Simulation summary

crystal; symmetry; system; functional; magnetic moment per atom [Bohr magnetons per atom]
VCu7; Fm-3m; -; HISS; 0.4
F2 O1 Pu2 S1; P4̄m2; P4̄m2 configuration, 100% heteroatomic pairs; HSE; 1.7
Co2 Ni9 Rh1; P4/mmm; -; r²SCAN; 0.9
Ti8CoPd3; P4/mmm; +1% biaxial strain in the (110) plane; GGA-PBEsol; 0.0